Simulation summary

## chalcopyrite CdSnAs2
DFT (PBEsol) results
mean atomic volume: 28.0 Å³/atom